DFT results

DFT-r2SCAN run on an extra Pt atom in amorphous Al2O3, mean over cells' lowest sites (remark: not checked against measurements; a learned potential made the glass; charge or spin leaves the guest in some cells; an electronic state is unsure; inside a band) finished: (3+/4+) transition level above the valence band = -0.73 eV
LC-ωPBE-D3(BJ)/SMD//B3LYP-D4 run on hydrolytic scission of the Si–C bond of Si(OH)F2–CH3, a molecular model of low-k organosilicate glass, promoted by ethylenediamine (EDA) in water, extra explicit waters: 3, etchant: 1 M, mechanism: associative (remark: this method missed its lab check) finished: ΔG‡ at 25 °C (maximum rise in G from the reactants or any prior minimum) = 143.6 kJ/mol, log10 k (Eyring, per bond, k in s⁻¹, 25 °C, 1 M etchant) = -12.4
PBEsol on r²SCAN geometries run on Ti3SiC2 (P63/mmc), Fe migration by the interstitial mechanism finished: local magnetic moment on Fe in the most stable configuration = 0 μB
DFT-HSE06 run on an O vacancy near the interface of amorphous HfO2 on amorphous Al2O3, 1.9 Å into the amorphous Al2O3 from interface 1, at a site bonded to 3 Al (remark: one site in one model; this method missed its lab check) finished: isotropic 27Al hyperfine splitting constant of the atom bearing the most spin density, in the +1 charge state = 509.8 MHz
rev-vdW-DF2 run on NH3* → NH2* + H* on Ir(111) with 2.5 nm⁻² of preadsorbed N,N'-dimethylacetamidinate, 1.61 nm² cell, Me-amd: N,N'-dimethylacetamidinate (remark: this method missed its lab check on clean surfaces' barriers; the clean surface's cell may differ in width) finished: transition-state energy relative to that on the clean surface, both referenced to the gas phase = 0.24 eV
ωB97X-D3(BJ) run on product complex of the gas-phase ligand exchange Cu(dmap)2 + SiH(CH3)3 → CuH(dmap) + Si(CH3)3(OCH(CH2N(CH3)2)(CH3)), doublet; dmap: 1-dimethylamino-2-propoxide finished: ΔS with respect to the free reactants at 298 K and 1 bar = -174.2 J/(mol K), total Hirshfeld charge of the reactant 1 fragment = 0.09 e, excess of spin-up over spin-down electrons on the first reactant's atoms = 0.87
RPBE//rev-vdW-DF2 run on H adatom on Mo(321) at an ethylbenzene precoverage of 1.8×10¹⁴ cm⁻², 1.67 nm² cell, PhEt: ethylbenzene (remark: the same calculation in rev-vdW-DF2 missed its lab check on clean surfaces) finished: ΔE_form, H2(g) reference = -0.37 eV
HSE06 ΔSCF on r²SCAN geometries run on h-BN (P63/mmc), Al on B's site next to O on N's site, at the measured lattice, charge -1, atom: Al with 2 N at 1.82 Å, 1 O at 1.91 Å and 1 B at 2.16 Å, part of the defect (remark: such values missed their lab check, which had only other elements) finished: ΔE_B(Al 2p) relative to Al_B (q = 0) = -1.42 eV
HSE06 ΔSCF on r²SCAN+rVV10 geometries run on bare monoclinic HfO2(001), N atom (in C2H6N; bonded to 2 C, and to Hf of the surface) of reacted SiH(NMe2)3 (split into C4H13N2Si (on Hf and O) and C2H6N (on Hf)), coverage 0.95 per nm² (remark: its lab check passed, but had no case like this; the surface is metastable, as it has a lower form; other products may be lower) finished: BE(N 1s) relative to E_vac of the surface prior to adsorption (single-line experimental calibration) = 403.00 eV
DFT-r2SCAN run on amorphous Ga-Zn oxide (Ga:Zn = 1:1), O atom (bonded to 4 Zn; 3.25 Å from the defect) at interstitial H (charge -1; as a hydroxyl; nearest metals Zn at 2.3 Å, Zn at 2.4 Å, Ga at 2.6 Å, Zn at 2.9 Å and Ga at 2.9 Å) (remark: not checked against measurements; a learned potential made the glass; metals trap two of the electrons; includes a lasting rearrangement of the glass; without the cell's charged background, about 0.2 eV higher per unit of positive charge; with the core hole its sign may differ) finished: initial-state O 1s binding energy relative to the average for oxygen in the defect-free film = -0.51 eV, change in the atom's initial-state O 1s binding energy on introducing the defect = -0.26 eV
DD-PBE0 on HSE06 geometries run on diamond cubic Si (Fd-3m), Ag on Si's site next to interstitial H, charge 0, spin 1, about C3v symmetry, nucleus: Si with 4 Si at 2.34 to 2.36 Å, 3.71 Å from the atom with the most spin, mean of 9 alike (remark: not fully relaxed) finished: Voronoi atomic spin population ρ = 0.030 electrons
rev-vdW-DF2//r²SCAN+rVV10 run on O/H-Ge(110) (one H atop every surface Ge, 26.5 O per nm²), reaction H2O(g) → O(surface) + H2(g), 1.36 nm^2 surface supercell (remark: r2SCAN+rVV10 missed its lab check on metals; a rebuilt layer, which a real surface needn't reach) finished: average ΔE of reaction over the coverage range from zero to the present coverage = -0.09 eV